First-principles data

According to r2SCAN, CsBaRhF₆ (space group F4̄3m) has a formation energy of -2.9 eV/atom. At the r2SCAN+rVV10 level, Tl₂TmYSe₄ (space group P2/m) shows a me* of 0.93 m_0. According to r2SCAN+rVV10, C₁₅H₂₀O₂ (space group Cc) has a me* of 16.00 m_0. According to r2SCAN, NaCe₂Ag₃S₆ (space group C2/m) has a hole effective mass along [001] of 1.3 m_0, a hole effective mass along the b axis of 2.3 m_0 and an effective mass of holes normal to the (100) plane of 2.4 m_0.